Computed values

With TASK, we obtain for interstitial H near the interface of SiO2 on the polar faces of GaN (0.1 Å into the amorphous SiO2 from interface 2, the N face, (000-1), of GaN against SiO2, bonded to 1 N at charge +1, bonded to 1 Si at charge -1) (remark: one site in one model; a metastable level in HSE06; the H stays a proton, with its electrons on the stack's own atoms; the same calculation in HSE06 missed its lab check) a transition level above valence band of GaN (0/-1) of 2.22 eV.
With HISS, we obtain for V_O near the Al2O3/GaN(0001) interface (2.9 Å into amorphous Al2O3 from interface 2 (N face, (000-1), of GaN), site bonded to 3 Al) (remark: one site in one model; a metastable level in HSE06; includes a wider rearrangement of the stack; a lower structure may be missing; the same calculation in HSE06 missed its lab check) a transition level above valence band of GaN (+2/+1) of 2.41 eV.
With HISS, we obtain for an N vacancy near the interface of Si3N4 on the polar faces of GaN (4.0 Å into amorphous Si3N4 from interface 2 (N face, (000-1), of GaN), site bonded to 3 Si) (remark: one site in one model; the defect moves or rebonds away from this site; the same calculation in HSE06 missed its lab check) a transition level above valence band of GaN (+1/-1) of 3.47 eV.
With TASK, we obtain for a near-interface interstitial H atom in the pseudomorphic Al0.5Ga0.5N-on-GaN(0001) stack (2.4 Å into the Al0.5Ga0.5N from interface 1, the Ga face, (0001), of GaN against Al0.5Ga0.5N, bonded to 1 N at charge +1, bonded to 2 Al + 1 Ga at charge -1) (remark: one site in one model; its depth differs with its charge; the same calculation in HSE06 missed its lab check) a transition level above valence band of GaN (+1/-1) of 2.35 eV.